| crystal | space group | system | functional | electronic DOS in a window of about ±0.4 eV centered on the Fermi energy [states/eV per atom] |
|---|---|---|---|---|
| ordered HfFeIrAl$_{0.5}$Ga$_{0.5}$ | #115 | 1 + 1 superlattice | vdW-DF-cx | 0.304 |
| Al2SnBi2 | I4/mmm | - | HSE06 | 0.464 |